rev-vdW-DF2 run on reaction Ru(Me-amd)2(CO)2* → Ru(Me-amd)2(CO)* + CO* on Ru(0001) precovered with 13.2 Al per nm², 1.59 nm² cell, Me-amd: N,N'-dimethylacetamidinate (remark: the surface itself rearranges; the search may have missed a lower arrangement of the layer) finished: breaking Ru-C bond distance at the TS = 2.82 Å, ν‡ (magnitude of the imaginary frequency, fixed slab) = 41 cm^-1, net Bader charge on the adsorbate in the activated complex = -4.46 e, ZPE difference between transition state and initial state = -0.04 eV
rev-vdW-DF2 run on the reaction RuCl2(CO)3* → RuCl2(CO)2* + CO* on Al-terminated RuAl(100) precovered with 1.9 CH3CH(CH2)CH3 per nm², 1.07 nm² cell finished: breaking Ru-C bond distance at the TS = 2.63 Å, ν‡ (magnitude of the imaginary frequency, fixed slab) = 53 cm^-1, net Bader charge on the adsorbate in the activated complex = -2.92 e, ZPE difference between transition state and initial state = -0.03 eV